Computed values

[ωB97M-V/SMD//B3LYP-D4 with no outer waters] [In(CH3S)(H2O)5]²⁺ in aqueous solution, distorted octahedral, singlet, ligand bound by 1 thiol S; ligand, in any protonation state: methanethiolate: Wiberg bond order from In to the ligand's thiol S = 0.89, In–O_w Wiberg bond index (min) = 0.27, max. WBI(In–OH2) = 0.28